When an O vacancy near the SiO2/Si0.5Ge0.5(001) interface, with Si0.5Ge0.5 strained to Si (5.7 Å into the amorphous SiO2 from interface 1, total charge 0, reaction: Si-Si + HF → Si-F + H-Si) is calculated with r²SCAN (remark: one path at one site in one model; the reactants have a lower arrangement; only H's modes are counted; not checked against measurements), the zero-point energy of the transition state minus that of the reactant state, with hydrogen is -0.155 eV, the zero-point energy correction to the forward activation energy, with deuterium is -0.109 eV, the zero-point energy correction to the reverse barrier for hydrogen is -0.110 eV, the ΔZPE‡_rev (D) is -0.078 eV, the ΔE_ZPE (reaction, H) is -0.045 eV and the ΔZPE of reaction for D is -0.032 eV.
When a silicon dangling bond back-bonded to one oxygen and two germanium atoms near the interface of HfO2/SiO2 on Si0.75Ge0.25(001) biaxially strained to match silicon (0.4 Å into the Si0.75Ge0.25 from interface 4, the lower (001) face of Si0.75Ge0.25 against SiO2, total charge +1, reaction: Si-H → H in one of that atom's back bonds) is calculated with r²SCAN (remark: one path at one site in one model; a carrier stays in the bands, so the reacting atoms have another charge; only H's modes are counted; the same calculation in HSE06 missed its lab check), the zero-point energy of the transition state minus that of the reactant state, with hydrogen is -0.057 eV, the zero-point energy correction to the forward activation energy, with deuterium is -0.040 eV, the zero-point energy correction to the reverse barrier for hydrogen is -0.028 eV, the ΔZPE‡_rev (D) is -0.020 eV, the ΔE_ZPE (reaction, H) is -0.029 eV and the ΔZPE of reaction for D is -0.021 eV.